First-principles data

We ran rev-vdW-DF2 on Ir(CH2CCH2) adsorbed on Si-terminated IrSi(011) (b < a < c) precovered with 16.5 Si nm⁻² (surface cell area 1.57 nm²) (remark: the surface itself rearranges) and found that its shortest adsorbate-to-substrate Ir–Si bond distance is 2.32 Å, its shortest adsorbate-to-substrate C–Si bond distance is 1.89 Å, its longest iridium-carbon bond length in the adsorbate is 2.37 Å, its d_C–H of the adsorbed species is 1.09 Å and its maximum C–C bond distance in the adsorbate is 1.44 Å.